Compound & Space group & Case & Theory & Orientationally averaged effective hole mass (harmonic average) [mₑ] \\
\hline
C24H28N2O4 & C2/c & at 1 GPa & rVV10 & 3.158 \\